First-principles data

- AuAg2InO2 (space group P21/m): PBE mean distance from Au to its 2 nearest neighbours 2.033 Å, mean distance from Ag to its 2 nearest neighbours 2.118 Å